Computed values

According to ωB97X-D3(BJ), the activated complex through which BCl₂CH₃ and Al(CH₃)₃ exchange ligands in the gas phase to form BCl(CH₃)₂ and Al(CH₃)₂Cl (via the spin-singlet route) has a length of the forming Al–Cl bond of 2.46 Å and a Mayer bond order of the forming Al-Cl bond of 0.37.